First-principles data

According to DFT-LDA, tetragonal Y2Zn2Pb [P4/mbm] (remark: doubtful) has a density of states within about 0.2 eV of the Fermi level of 0.519 states/eV per atom.
At the HSE level, AgScF4 [P4/mmm] shows an onset of strong absorption (10 per μm) of 6.391 eV, a reflectance at 589 nm of 4.816 %, a refractive index at 589 nm of 1.562, an extinction coefficient at 589 nm of 0.000, a refractive index at 193 nm of 1.849 and an extinction coefficient at 193 nm of 0.165.
At the GGA-PBEsol level, trigonal NaPb3Ta2O9 [P-3m1] shows a calculated band gap of 0.00 eV.
At the DFT-LDA level, MgS [F-43m] shows a calculated band gap of 3.35 eV.